Computed values

formula	space group	method	directional harmonic mean hole mass ⟨1/m_h*⟩⁻¹ [m0]
HSbS2	C2/m	mBJ	0.982